Cu2Hf3Se8Tl2(100) slab (space group C2/m), terminated by Se over Tl
functional: r2SCAN+rVV10
surface formation energy: 0.52 J/m^2

PtSe(10-110) slab (space group R-3m), terminated by half a plane of Se over Pt
functional: r2SCAN+rVV10
surface formation energy: 0.67 J/m^2